Computed values

1. wurtzite AlN (space group P63mc), B on Al's site next to Ca on Al's site, charge 0, spin 1/2, about Cs symmetry, nucleus: N with 3 Al at 1.91 to 1.92 Å, with the most spin: DD-PBE0 on HSE06 geometries isotropic ¹⁴N hyperfine coupling a 24.6 MHz, axial ¹⁴N hyperfine coupling b (A∥ = a + 2b) 37.1 MHz, quadrupole coupling eQVzz/h of ¹⁴N 5.65 MHz, net spin on the atom (in its Voronoi cell) 0.821 electrons
2. wurtzite GaN (space group P63mc), interstitial W, charge +1, spin 1/2, about Cs symmetry, nucleus: N with 3 Ga at 1.96 to 2.00 Å and 1 W at 2.15 Å, 2.15 Å from the atom with the most spin, mean of 2 alike: PBEsol on HSE06 geometries isotropic ¹⁴N hyperfine coupling a 2.85 MHz, axial ¹⁴N hyperfine coupling b (A∥ = a + 2b) 3.41 MHz, quadrupole coupling eQVzz/h of ¹⁴N -0.80 MHz, net spin on the atom (in its Voronoi cell) 0.072 electrons